First-principles data

When In3Al3As2Sb4 in P3m1 is calculated with r²SCAN+SOC, the cell volume per atom is 30.0 Å^3/atom.
We ran HSE06 on the strontium aluminum iron oxide Sr6AlFeO2 in Fm-3m (uniaxial [111] strain of -1%) and found that its net spin moment is 0.11 Bohr magnetons per atom.
We ran Stillinger-Weber (force field) on Cd3Hg2S4Te in R3m and found that its cell volume per atom is 26.4 Å^3/atom.
When WNbSi4 in P4/nmm is calculated with PET-OMat-S (machine-learned potential) (remark: without LO-TO splitting), the highest Γ-point phonon frequency is 413 1/cm.